| Crystal | Space group | Case | Method | Remark | on-site magnetic moment of the N point defect, component along the net moment of the supercell [Bohr magnetons] |
|---|---|---|---|---|---|
| Ru2Al3 | I4/mmm | off-center N on Al's site, the 2a Al site | PBEsol | it's magnetic in only some functionals | 0.00 |